DFT results

r2SCAN+rVV10 gives half-Heusler ZrIrAs in F4̄3m, cubic a calculated maximum gap around the Fermi energy of 0.723 eV and a calculated E_LUMO − E_HOMO of 0.723 eV.

DFT (PBEsol) gives a lithium-on-manganese substitution (Li_{Mn}) in tetragonal MnFePt₃Ni₃ in P4̄m2, tetragonal (1 in 4) a density of states within about 0.4 eV of the Fermi energy of 0.826 states/eV per atom, a near-EF spin polarization of -6.11 %, a total spin magnetic moment of the cell of 34.48 μB and a maximum site-projected spin moment of 3.546 μB.

r2SCAN+D3(BJ) gives the (010) surface plane of double perovskite Ca₂AlNbO₆ (10.8 Å film) a calculated lowest direct bandgap of 3.187 eV.

r2SCAN meta-GGA gives Ta5W3 in R32 a density of states within about 0.4 eV of the Fermi energy of 0.904 states/eV per atom and an enthalpy of mixing ΔH_mix with respect to pure Pm3̄n tantalum and Pm3̄n tungsten of 12.72 meV per atom.

DFT-LDA gives the (010) surface plane of orthorhombic CaMg₂S₃ in Immm, orthorhombic (10.8 Å film) an ionization potential (IP) of 5.44 eV.

r2SCAN+rVV10 predicts that a neutral tungsten vacancy (V_{W}) (site 1 of 3) in triclinic ordered W₀.₇₅Mo₀.₂₅S₀.₇₅Te₁.₂₅ in P1, triclinic (24-atom cell) has an average nearest-neighbor outward relaxation at the defect site of 0.011 angstrom and a largest displacement magnitude among host-lattice atoms of 0.380 angstrom.

HSE06 hybrid DFT predicts that cubic Co₂FeSi in Pm3̄m, cubic has a calculated energy band gap of 0.00 eV.

HSE06 hybrid DFT gives orthorhombic TiNiCuAl in Imm2, orthorhombic a density of states within about 0.4 eV of the Fermi energy of 0.356 states/eV per atom.

r2SCAN+SOC gives Mg substituting for La in LaCuO3 in R-3c (12.5% Mg) (remark: doubtful) a density of states within about 0.4 eV of the Fermi energy of 0.239 states/eV per atom.

HSE06 hybrid DFT predicts that tetragonal PuCu₂Si₂ in I4/mmm, tetragonal (remark: not the ground state) has a density of states within about 0.2 eV of the Fermi energy of 0.185 states/eV per atom, a near-EF spin polarization of -0.27 % and a maximum site-projected spin moment of 4.747 μB.

HSE06 hybrid DFT gives a chlorine-on-oxygen substitution (Cl_{O}) (next to 1 Ge and 1 Si) in monoclinic GeSiN₂O in Pc, monoclinic (1 in 8) a calculated maximum gap around the Fermi energy of 2.087 eV, a calculated E_LUMO − E_HOMO of 1.740 eV, a total spin magnetic moment of the cell of 1 μB and a maximum site-projected spin moment of 0.184 μB.

DD-RSH-CAM gives BaSr3Mg2S4Br4 in Amm2 a calculated energy band gap of 4.30 eV.

HSE06 hybrid DFT predicts that the (110) surface plane of orthorhombic MgHf₃N in Cmcm, orthorhombic (12.5 Å film) (remark: doubtful: it includes the strain energy of another functional's geometry) has a specific surface energy of 2.21 J m-2.

HSE06 hybrid DFT predicts that cubic CaMnF₆ in Fm3̄m, cubic has a maximum site-projected spin moment of 2.856 μB.

r2SCAN meta-GGA gives the (11-20) surface of AgAsO3 in R-3 (9.8 Å film) (remark: doubtful: it includes the strain energy of another functional's geometry) a specific surface energy of 0.57 J m-2.

HSE06 hybrid DFT gives a neutral indium-on-antimony antisite defect (In_{Sb}) (site 5 of 8) in triclinic ordered In₀.₁₂₅Ga₀.₇₅Al₀.₁₂₅Sb in P1, triclinic (32-atom cell, from the pure elements) (remark: doubtful: it includes the strain energy of another functional's geometry) a formation enthalpy of 1.81 eV.

HSE06 hybrid DFT gives neutral fluorine in an interstitial position (Fᵢ) in triclinic ordered WReS₀.₅Se₃.₅ in P1, triclinic (24-atom cell, from the pure elements) (remark: doubtful: it includes the strain energy of another functional's geometry) a formation enthalpy of -1.75 eV.

HSE12s gives a bromine-on-selenium substitution (Br_{Se}) (site 6 of 9) in triclinic Ti₂Sn₃SSe₉ in P1, triclinic (1 in 18) a density of states within about 0.4 eV of the Fermi energy of 0.104 states/eV per atom.

r2SCAN meta-GGA gives monoclinic NbW₅CN₅ in Pm, monoclinic a cell volume per atom of 10.3 Å³ per atom.

DFT-LDA predicts that a sheet of SnSSe in C2/c (1 layer) (remark: doubtful: it includes the strain energy of another functional's geometry) has an E_form of -0.39 eV per atom.

r2SCAN+D4 gives a neutral lithium-on-silicon antisite defect (Li_{Si}) in monoclinic Li₂In₂SiS₆ in Cc, monoclinic (44-atom cell, from the pure elements) (remark: doubtful: it includes the strain energy of another functional's geometry) a formation enthalpy of 2.91 eV.

r2SCAN meta-GGA gives a neutral titanium vacancy (V_{Ti}) in tetragonal TiNb₂ in I4/mmm, tetragonal (27-atom cell) (remark: doubtful: the result may have an error that comes from the set-up or the analysis) an average nearest-neighbor outward relaxation at the defect site of -0.070 angstrom.

HSE06 hybrid DFT predicts that a neutral phosphorus vacancy (V_{P}) (site 4 of 4) in monoclinic ordered Ga₁.₂₅Al₀.₇₅NP in Pm, monoclinic (32-atom cell) has a calculated E_LUMO − E_HOMO of 0.000 eV.

SevenNet-l3i5 (machine-learned potential) gives the (010) surface of MnIr5 in Cmmm (11.4 Å film) a specific surface energy of 2.37 J m-2.

r2SCAN+SOC gives the (010) surface plane of monoclinic SrAu₂Sn₂ in P2₁/m, monoclinic (6.9 Å film) a density of states within about 0.2 eV of the Fermi energy of 0.507 states/eV per atom.

DFT (PBEsol) gives CaCuZnAl in R3m a ΘD (elastic) of 355.7 K.

DFT (PBEsol) gives tetragonal AgCdHgBSe₄ in I4̄, tetragonal a cell volume per atom of 23.4 Å³ per atom.

r2SCAN meta-GGA gives a silver-on-copper substitution (Ag_{Cu}) (site 1 of 2) in rhombohedral SrCu₃ in R3̄m, rhombohedral (1 in 24) a unit-cell parameter a of 4.207 angstrom, a unit-cell edge length c of 15.71 angstrom, a mean distance between the dopant and its 6 nearest neighbours of 2.539 angstrom and a per-atom volume change ΔV/V0 of 1.314 %.

HSE06 hybrid DFT predicts that triclinic ordered Zr₃NiSi₂.₅Ge₀.₅ in P1, triclinic (middle pair) (remark: doubtful: it includes the strain energy of another functional's geometry) has a binding energy Eb of the defect pair (negative for attraction) of 0.089 eV.

HSE06 hybrid DFT gives a neutral Ta vacancy in ZrTa2Ir9 in P4/mmm (24-atom cell) a density of states within about 0.4 eV of the Fermi energy of 0.516 states/eV per atom.

HSE06 hybrid DFT predicts that a neutral aluminum vacancy (V_{Al}) (site 2 of 6) in orthorhombic Ru₃NiAl₆ in Amm2, orthorhombic (30-atom cell) (remark: doubtful: the average over energy may be far from the value at the Fermi level itself, and can even change the other way) has a density of states within about 0.4 eV of the Fermi energy of 0.231 states/eV per atom.

GAM predicts that an iron-on-titanium substitution (Fe_{Ti}) in ilmenite NiTiO₃ (1 in 8) (remark: not the ground state) has a total spin magnetic moment of the cell of 20.07 μB and a maximum site-projected spin moment of 3.665 μB.